We ran r²SCAN + T-matrix and Boltzmann transport on an Au<sub>In</sub> center in rhombohedral IGZO [R3m, rhombohedral] (ordered model, charge q = 0, n<sub>def</sub> = 1×10²⁰ cm⁻³) (remark: this method missed its lab check; the real, disordered material conducts heat much less well) and found that its mean defect-induced phonon scattering rate at 0.5 THz is 0.028 ns⁻¹, its mean defect-induced phonon scattering rate at 1 THz is 0.43 ns⁻¹, its mean defect-induced phonon scattering rate at 1.5 THz is 2.6 ns⁻¹, its mean defect-induced phonon scattering rate at 2 THz is 5.5 ns⁻¹, its mean defect-induced phonon scattering rate at 3 THz is 44 ns⁻¹ and its mean defect-induced phonon scattering rate at 4 THz is 59 ns⁻¹. When Cr on B's site in zinc-blende BP [F-43m] (charge -1, no free-carrier scattering, 1e20 defects/cm³) is calculated with r²SCAN + T-matrix and Boltzmann transport (remark: this method missed its lab check on dopants that give free carriers), the mean defect-induced phonon scattering rate at 1.5 THz is 0.14 ns⁻¹, the mean defect-induced phonon scattering rate at 2 THz is 0.48 ns⁻¹, the mean defect-induced phonon scattering rate at 3 THz is 3.2 ns⁻¹, the mean defect-induced phonon scattering rate at 4 THz is 19 ns⁻¹, the mean defect-induced phonon scattering rate at 6 THz is 220 ns⁻¹ and the mean defect-induced phonon scattering rate at 8 THz is 160 ns⁻¹. When a Mn<sub>Zn</sub> center in wurtzite zinc monoxide (1×10^20 uncharged defects per cm³, each with 5 unpaired electrons) is calculated with r²SCAN + T-matrix and Boltzmann transport (remark: this method missed its lab check; leaves out scattering by the defect's spin or reorientation; the longest shear waves are probably too slow), the mean defect-induced phonon scattering rate at 0.5 THz is 0.0075 ns⁻¹ and the mean defect-induced phonon scattering rate at 1 THz is 0.089 ns⁻¹. We ran HSE06 (partly with r²SCAN force constants) + T-matrix and Boltzmann transport on La on Ga's site in α-Ga2O3 [R-3c] (neutral, La relaxed off the site, 1e20 defects/cm³) (remark: the same calculation in r2SCAN missed its lab check; the change in the bonds probably reaches beyond the atoms calculated) and found that its mean defect-induced phonon scattering rate at 1.5 THz is 1.9 ns⁻¹, its mean defect-induced phonon scattering rate at 2 THz is 9.4 ns⁻¹, its mean defect-induced phonon scattering rate at 3 THz is 110 ns⁻¹, its mean defect-induced phonon scattering rate at 4 THz is 110 ns⁻¹, its mean defect-induced phonon scattering rate at 6 THz is 92 ns⁻¹ and its mean defect-induced phonon scattering rate at 8 THz is 160 ns⁻¹. We ran r²SCAN + T-matrix and Boltzmann transport on a Sn<sub>Se</sub> center in zinc-blende ZnSe (1×10^20 uncharged defects per cm³, each with 2 unpaired electrons) (remark: this method missed its lab check; leaves out scattering by the defect's spin or reorientation; rough, as its electronic state depends on the k-points; rough, as a distortion around the defect is nearly unstable) and found that its mean defect-induced phonon scattering rate at 0.5 THz is 43 ns⁻¹, its mean defect-induced phonon scattering rate at 1 THz is 78 ns⁻¹, its mean defect-induced phonon scattering rate at 1.5 THz is 75 ns⁻¹, its mean defect-induced phonon scattering rate at 2 THz is 71 ns⁻¹ and its mean defect-induced phonon scattering rate at 3 THz is 51 ns⁻¹. When a Zn<sub>i</sub> center in zinc-blende gallium monoarsenide [F-43m, cubic] (q = +1, 1 unpaired spin, defect density 1e20 cm⁻³, without phonon-carrier scattering) is calculated with PBEsol (partly with r²SCAN force constants) + T-matrix and Boltzmann transport (remark: the same calculation in r2SCAN missed its lab check on dopants that give free carriers; the defect's scattering is probably a little low; leaves out scattering by the defect's spin or reorientation; from a small supercell, whose images affect the defect strongly), the mean defect-induced phonon scattering rate at 0.5 THz is 0.039 ns⁻¹, the mean defect-induced phonon scattering rate at 1 THz is 1.3 ns⁻¹, the mean defect-induced phonon scattering rate at 1.5 THz is 46 ns⁻¹, the mean defect-induced phonon scattering rate at 2 THz is 52 ns⁻¹, the mean defect-induced phonon scattering rate at 3 THz is 40 ns⁻¹ and the mean defect-induced phonon scattering rate at 4 THz is 31 ns⁻¹.